We ran DFT (PBEsol) on Zn_Al in CoGa4Al intermetallic (I4/mcm) (1 in every 4 substituted) and found that its D(E) averaged from about 0.4 eV below to about 0.4 eV above E_F is 0.429 states/eV per atom.

When Co_Zn in stannite Cu2ZnGeTe4 (1 in every 4 substituted) is calculated with DFT (PBEsol) (remark: doubtful: the moment doesn't fit the electron count, so bands are partly filled on this k-mesh), the total magnetic moment per cell is 1.769 μ_B and the largest local magnetic moment (spin contribution) is 1.120 μ_B.

We ran DFT (PBEsol) on the magnesium mercury zinc sulfide MgHgZn2S4 (R3m) (remark: without LO-TO splitting) and found that its highest phonon wavenumber at q = 0 (without LO–TO splitting) is 375 cm⁻¹.

When Au substituting for Pt in L11 PtCu (R-3m) (1 in 16) is calculated with r2SCAN meta-GGA (remark: doubtful), the energy of substitution is 0.47 eV.